crystal & space group & system & method & remark & result \\
\hline
monoclinic HfO$_2$ & P2$_1$/c, monoclinic & complex formed by Hf-site Mg and Hf-site Nb, charge 0, spin 1/2, about C1 symmetry, nucleus: O with 2 Hf at 2.00 to 2.01 Å and 1 Mg at 2.11 Å, 2.72 Å from the atom with the most spin & HSE06 & this charge is never the stable one & isotropic ¹⁷O HFCC -6.65 MHz; uniaxial hyperfine constant b of the oxygen-17 nucleus (A∥ = a + 2b) -6.69 MHz; ¹⁷O nuclear quadrupole coupling e²Qq/h 1.18 MHz; electric field gradient asymmetry parameter 0.26; spin density integrated over the atom's Voronoi cell 0.037 electrons; PAW-sphere s spin population of the atom 0.001 electrons \\
amorphous SiO2 with 4.1 F per nm² & - & C atom (bonded to H, 2 C and Hf; one of 5 alike) of intact adsorbed HfCp(NMe2)3, coverage 0.69 per nm² & PBEsol ΔSCF on r²SCAN+rVV10 geometries & its lab check passed, but had no case like this; one small patch, and a learned potential made the glass; the surface is metastable, as it has a lower form & binding energy E$_b$ of the carbon 1s level with respect to the vacuum level of the surface without adsorbates (calibrated to one measured line) 290.46 eV \\